First-principles data

At the DFT-PBEsol level, S substitution for Si at the (112)[1-10] symmetric tilt GB in C11b-type WSi<sub>2</sub> (one solute atom per 0.82 nm²) (remark: not checked against measurements; the solute relaxes over 1 Å off that site) shows a min E<sub>seg</sub> vs. substitutional solute in bulk WSi<sub>2</sub> (E<sub>seg</sub> < 0: segregation favored) of -1.92 eV.
According to DFT-r2SCAN, substitutional Cl on Si sites at the WSi<sub>2</sub>(110)/TiN(111) interface (tetragonal WSi<sub>2</sub>, N-terminated TiN) (substituting for Si 0.8 Å from the interface plane, one solute atom per 0.71 nm², matched at 4:9 surface cells, rotated by 0.2°, TiN strained by 1.2% and 0.4%) (remark: not checked against measurements; an idealized interface, with no sites tried inside the TiN; the solute relaxes over 1 Å off that site) has an impurity segregation energy with respect to a substitutional lattice site in bulk WSi<sub>2</sub> (negative if bound) of -2.23 eV.